Computed values

Ga₂Pt₂Ba (I4/mmm, no. 139) by r2SCAN → solar absorptivity of a planar surface 36 %, negative of the ratio of the real to the imaginary part of the permittivity at 633 nm 0.76, optical reflectivity at a wavelength of 633 nm 65 %, daylight transmittance at a film thickness of 10 nm 34 %, reflectance difference between polarizations at 633 nm 11 points, average interband ε_2 from 800 to 2500 nm 24.1